1. a-Al–Si–O–N (24.5 at.% Al, 17.7 at.% Si, 28.9 at.% O and 28.9 at.% N): r2SCAN with HSE06's shift (remark: a learned potential made the glass) theoretical Tauc gap 4.885 eV, refractive index at 633 nm 1.847